When ScCdCuO$_3$ (space group R3m) is calculated with r2SCAN+rVV10, the calculated band gap is 1.3 eV. We ran HSE06 on V$_2$Ga$_2$PtTe$_7$ (space group P3m1) and found that its calculated band gap is 0.6 eV.